compound, case, functional, remark, lower limit of log_10[R_uptake(Mo(110))/R_uptake(Si3N4)] at 550 °C, upper limit of the log10 uptake-rate ratio Mo(110)/Si3N4 at 550 °C
bare Mo(110) versus amorphous Si3N4 with surface densities of 4.3 nm⁻² NH2 and 4.3 nm⁻² NH, "initial uptake of MoCl5 after the inhibitor C6H6 (100 Pa; a layer with a one-molecule gap in each cell wherever it stays), precursor partial pressure 10 Pa", transition-state theory on rev-vdW-DF2//r2SCAN+rVV10 (no better than guessing on published processes), "this method missed its lab check on sticking probabilities; first steps on ideal surfaces, not a film's selectivity; one patch of a glass that a learned potential made; the limits are for a further step that takes 1 s or no time; the slab has a lower form; this approach missed its lab check on selectivity; uptake on Mo(110) may be too high; uptake on Si3N4 may be too high", 0.4, 1.4